bixbyite indium(III) oxide (Ia-3), Hg dopant on an In site (Hg_{In}), net charge 0, electron spin 1/2, host In site with 6 bonds to O averaging 2.19 Å, symmetry close to C2 | r2SCAN on HSE06 geometries | sum of Hg atomic spin populations 0.21 electrons | sum of In atomic spin populations -0.01 electrons | sum of O atomic spin populations 0.81 electrons